ordered Sn0.5Ge0.5Te0.5Se0.5 in P1 / r2SCAN meta-GGA (remark: doubtful: it includes the strain energy of another functional's geometry) / E_form: -0.20 eV/atom
ordered AlTe0.25Se0.25S0.5 in P3m1, P3m1 order with 0% unlike pairs / PET-OMAD-S+D3(BJ) (machine-learned potential) / atomic volume: 23.1 Å³/atom